Task: estimate the r2SCAN+rVV10 result for BiBr2Cl in C2/m.
Answer: electron effective mass along the b axis 0.50 m_0, effective mass of electrons at an angle of 4° to the crystallographic a axis 0.70 m_0 and electron effective mass at 4° from c* 4.6 m_0

Task: estimate the r2SCAN result for SrNbO2N in I4cm.
Answer: electron effective mass in the ab plane 0.42 m_0 and electron effective mass along [001] 12 m_0